crystal & symmetry & method & G-modulus [GPa] & modulus of elasticity in tension [GPa] \\
\hline
Hf3ZnN & Cmcm & r²SCAN & 103 & 254 \\
GeSi₂O₆ & C2/c & r²SCAN & 25 & 57 \\
wurtzite-stannite copper zinc germanium sulfide & - & r²SCAN & 37 & 97 \\
Y₅AuSe₄ & I4/m & r2SCAN+rVV10 & 45 & 113 \\
KMgBO₃ & P2₁3 & r²SCAN & 26 & 69 \\
Na₃Cd₂In₉ & Immm & r2SCAN+rVV10 & 16 & 43 \\
Na₃AgO₂ & Ibam & r2SCAN+rVV10 & 32 & 82 \\
Pd₂AgGa & P4/mmm & r²SCAN & 46 & 125 \\
TmBO3 & Ama2 & r²SCAN & 45 & 121 \\
Ni₅Zn₂Si & I4/mmm & r²SCAN & 75 & 199 \\
Cu₂CoB₂O₆ & P2₁/c & r2SCAN+U & 47 & 125 \\
Ti₅Mo₃ & Pmm2 & r²SCAN & 24 & 67 \\
ZrTe (zirconium monotelluride) & P6̄m2 & r²SCAN & 58 & 147 \\
HfTaC & Pnma & r²SCAN & 133 & 330 \\
Cu₂CdSiTeSe₃ & Cm & r²SCAN & 25 & 67 \\
LuZrGe4 & Amm2 & r²SCAN & 69 & 167 \\
Pd₃Ag₅ & R3̄m & r2SCAN+rVV10 & 46 & 124 \\
Mn(BF₄)F & C2/c & r2SCAN+U & 14 & 35 \\
CuAlSeS & Cc & r2SCAN+rVV10 & 34 & 91 \\
Mn₄FeGa₅ & P4/mmm & r²SCAN & 67 & 166 \\
delafossite copper gallium oxide & - & r2SCAN+rVV10 & 66 & 178 \\
MgNbPd₆ & Fm3̄m & r²SCAN & 83 & 217 \\
Cr₄SiSe₈ & F4̄3m & r²SCAN & 30 & 76 \\
strontium fluorapatite (Sr₅(PO₄)₃F) & - & r²SCAN & 43 & 110 \\